Calculated properties

DFT-r2SCAN gives AgCu5 intermetallic (No. 155) a ΔHf of 0.09 eV atom⁻¹.

LAK gives LaAgCdSb2 (P3m1) (remark: doubtful: it includes the strain energy of another functional's geometry) a ΔHf of -0.61 eV atom⁻¹.

r²SCAN+D3(BJ) gives Ca2OTe (No. 122) a ΔHf of -2.42 eV atom⁻¹.

DFT-PBEsol gives CsSn4Bi3 intermetallic (No. 123) a ΔHf of -0.08 eV atom⁻¹.

rVV10 predicts that ordered WS1.5Te0.5 (No. 6) has a ΔHf of -0.64 eV atom⁻¹.

DFT-PBEsol predicts that ScRhGa5 intermetallic (No. 123) has a ΔHf of -0.59 eV atom⁻¹.

DFT (LDA) predicts that Rb2P2SO5 (No. 44) (remark: doubtful: it includes the strain energy of another functional's geometry) has a ΔHf of -2.11 eV atom⁻¹.

PET-OMAD-S (machine-learned potential) gives HfTiZnGa (I-4m2) a ΔHf of -0.36 eV atom⁻¹.

DFT (LDA) gives Zn2ScAl3O8 (zinc scandium aluminum oxide) (No. 166) a ΔHf of -3.00 eV atom⁻¹.

DFT-PBEsol predicts that Rb2HfF6 (rubidium hafnium fluoride) (No. 164) has a ΔHf of -3.43 eV atom⁻¹.

r²SCAN+D3(BJ) gives In2Bi2Se5 (P-3m1) a ΔHf of -0.49 eV atom⁻¹.

r²SCAN+rVV10 predicts that Ti5Ir intermetallic (No. 65) has a ΔHf of -0.38 eV atom⁻¹.

MS-PBEl predicts that MgYLu2O (P4/mmm) has a ΔHf of -1.12 eV atom⁻¹.

HSE06+D3(BJ) gives As4Se3 (No. 166) a ΔHf of -0.06 eV atom⁻¹.

DFT-r2SCAN predicts that BAs (No. 194) has a ΔHf of 1.04 eV atom⁻¹.

DFT-HSE06 gives NbV2S3 (niobium vanadium sulfide) (No. 155) (remark: doubtful: it includes the strain energy of another functional's geometry) a ΔHf of -0.95 eV atom⁻¹.